{"compound": "trirutile-type NiTa2O6", "system": "manganese dopant on a tantalum site, 1 in 8", "method": "r2SCAN", "substitution energy E_sub [eV]": 5.68}
{"compound": "GeGa4Se7", "space_group": "Pc", "system": "antimony dopant on a selenium site (site 2 of 7), 1 in 28", "method": "LDA", "remark": "doubtful: it includes the strain energy of another functional's geometry", "substitution energy E_sub [eV]": 1.86}
{"compound": "SrAg2GeS4", "space_group": "I222", "system": "copper dopant on a silver site, 1 in 8", "method": "WC", "remark": "doubtful: it includes the strain energy of another functional's geometry", "substitution energy E_sub [eV]": 0.00}
{"compound": "Bi2Te3-type In2Te3", "system": "selenium dopant on an indium site, 1 in 14", "method": "rVV10", "substitution energy E_sub [eV]": 0.94}
{"compound": "Ti3TaGa2C2", "space_group": "P3m1", "system": "Si substituting for C (next to 6 Ti), 1 in 8", "method": "vdW-DF3-opt2", "remark": "doubtful: it includes the strain energy of another functional's geometry", "substitution energy E_sub [eV]": 3.55}
{"compound": "α-TiCr2", "system": "tin dopant on a titanium site, 1 in 8", "method": "LDA", "remark": "doubtful: it includes the strain energy of another functional's geometry", "substitution energy E_sub [eV]": 0.68}
{"compound": "CaGa4", "space_group": "I4/mmm", "system": "strontium dopant on a calcium site, 1 in 9", "method": "PET-OMat-S (machine-learned potential)", "substitution energy E_sub [eV]": -0.24}
{"compound": "Sc4Ru2GaSn", "space_group": "R-3m", "system": "lead dopant on a tin site, 1 in 4", "method": "MACE-MPA-0 (machine-learned potential)", "substitution energy E_sub [eV]": 0.78}
{"compound": "HfTaN2", "space_group": "P-3m1", "system": "tin dopant on a hafnium site, 1 in 9", "method": "SOGGA", "substitution energy E_sub [eV]": 4.20}
{"compound": "Ta2NbSi2", "space_group": "P4/mbm", "system": "scandium dopant on a niobium site, 1 in 6", "method": "SOGGA", "substitution energy E_sub [eV]": -0.28}
{"compound": "beta-GaN", "system": "iridium dopant on a gallium site, 1 in 16", "method": "GAM", "substitution energy E_sub [eV]": 5.39}
{"compound": "TiTa2Mo", "space_group": "Immm", "system": "zirconium dopant on a tantalum site, 1 in 18", "method": "r2SCAN+rVV10", "remark": "doubtful: it includes the strain energy of another functional's geometry", "substitution energy E_sub [eV]": 0.54}
{"compound": "LiCo6Ge6", "space_group": "P-31m", "system": "antimony dopant on a germanium site (site 3 of 3), 1 in 18", "method": "r2SCAN", "substitution energy E_sub [eV]": -0.12}
{"compound": "keatite (SiO2)", "space_group": "P43212", "system": "As substituting for Si (site 1 of 2), 1 in 12", "method": "LDA", "remark": "doubtful: it includes the strain energy of another functional's geometry", "substitution energy E_sub [eV]": 6.68}
{"compound": "SrN", "space_group": "C2/m", "system": "carbon dopant on a nitrogen site (6-fold site), 1 in 16", "method": "HSE06", "remark": "doubtful: it includes the strain energy of another functional's geometry", "substitution energy E_sub [eV]": 3.73}
{"compound": "Sn2GeSi3N8", "space_group": "R3m", "system": "bismuth dopant on a tin site (4-fold site), 1 in 4", "method": "LDA", "remark": "doubtful: it includes the strain energy of another functional's geometry", "substitution energy E_sub [eV]": 3.11}
{"compound": "Cd5Hg3Se4Te4", "space_group": "Pm", "system": "Zn substituting for Hg (site 1 of 3), 1 in 6", "method": "MACE-MPA-0 (machine-learned potential)", "substitution energy E_sub [eV]": -0.69}
{"compound": "In2S3", "space_group": "R-3c", "system": "Te substituting for S, 1 in 24", "method": "PBEsol", "substitution energy E_sub [eV]": 1.10}
{"compound": "InNbO4", "space_group": "P2/c", "system": "platinum dopant on an indium site, 1 in 8", "method": "r2SCAN", "substitution energy E_sub [eV]": 4.74}
{"compound": "MnP-type PdSi", "space_group": "Pnma", "system": "Pt substituting for Pd, 1 in 16", "method": "HSE06", "substitution energy E_sub [eV]": -0.38}
{"compound": "KAgCO3", "space_group": "Ibca", "system": "sulfur dopant on an oxygen site (4-fold site), 1 in 12", "method": "r2SCAN+D3(BJ)-ATM", "substitution energy E_sub [eV]": 2.27}
{"compound": "Cu2HgSiS4", "space_group": "Pmn21", "system": "manganese dopant on a silicon site, 1 in 4", "method": "MACE-MPA-0 (machine-learned potential)", "substitution energy E_sub [eV]": 0.71}
{"compound": "NbIr3", "space_group": "Pm-3m", "system": "tin dopant on an iridium site, 1 in 24", "method": "HSE06", "substitution energy E_sub [eV]": 1.63}
{"compound": "chalcopyrite CuBSe2", "system": "tantalum dopant on a copper site, 1 in 8", "method": "LDA", "remark": "doubtful: it includes the strain energy of another functional's geometry", "substitution energy E_sub [eV]": 3.73}
{"compound": "TiTaCo2Al4", "space_group": "P4mm", "system": "hafnium dopant on a tantalum site, 1 in 4", "method": "vdW-DF-cx", "remark": "doubtful: it includes the strain energy of another functional's geometry", "substitution energy E_sub [eV]": -0.38}
{"compound": "CdHgOSe", "space_group": "Pca21", "system": "copper dopant on a mercury site, 1 in 8", "method": "optB88-vdW", "remark": "doubtful: it includes the strain energy of another functional's geometry", "substitution energy E_sub [eV]": 0.91}
{"compound": "AuSnSbTe3", "space_group": "P21/m", "system": "chlorine dopant on a tellurium site (next to 3 Au, 1 Sb and 2 Sn), 1 in 12", "method": "SCAN+rVV10", "remark": "doubtful: it includes the strain energy of another functional's geometry", "substitution energy E_sub [eV]": -1.09}
{"compound": "In3Al3P5Sb", "space_group": "P3m1", "system": "germanium dopant on an aluminum site (site 2 of 3), 1 in 12", "method": "PBEsol", "substitution energy E_sub [eV]": 1.41}
{"compound": "AgInSbS4", "space_group": "Imma", "system": "phosphorus dopant on a sulfur site (next to 1 Ag, 1 In and 2 Sb), 1 in 16", "method": "PBEsol", "substitution energy E_sub [eV]": 1.02}
{"compound": "B4NP2As", "space_group": "Cm", "system": "silicon dopant on a boron site (next to 3 As and 1 P), 1 in 16", "method": "PBEsol", "substitution energy E_sub [eV]": 2.78}
{"compound": "Mg2Si", "space_group": "Pnma", "system": "arsenic dopant on a silicon site, 1 in 16", "method": "vdW-DF2", "remark": "doubtful: it includes the strain energy of another functional's geometry", "substitution energy E_sub [eV]": -1.28}
{"compound": "CaPd4Al6", "space_group": "P-6m2", "system": "Ni substituting for Pd (9-fold site), 1 in 12", "method": "WC", "remark": "doubtful: it includes the strain energy of another functional's geometry", "substitution energy E_sub [eV]": 0.24}